At the LAK on r²SCAN geometries level, MgZnO2 in space group Pmc2₁ with 3.12% Ce substitution on the Zn sublattice, 6.6×10²⁰ cm⁻³ (chemically ordered alloy, periodic neutral impurities, r2SCAN lattice of the undoped host, spin-orbit coupling neglected) (remark: not checked against measurements) shows a mean energy of the second-lowest majority-spin Ce f level in the conduction band (above the valence band edge) of 4.43 eV, a bottom of the second-lowest majority-spin Ce f level in the conduction band (above the valence band edge) of 4.05 eV, a top of the second-lowest majority-spin Ce f level in the conduction band (above the valence band edge) of 4.83 eV, a filling of the second-lowest majority-spin Ce f level in the conduction band of 0.0 % and a share on Ce of the second-lowest majority-spin Ce f level in the conduction band of 80 %.